compound, theory, closest Nb contact distance at the base of the step [Å], q_Bader at the step foot [e], magnitude of the Hirshfeld spin moment at the step's foot [Bohr magnetons]
single Pt adatom at a close-packed step of Nb(110), DFT-PBEsol, 2.51, -1.14, 0.00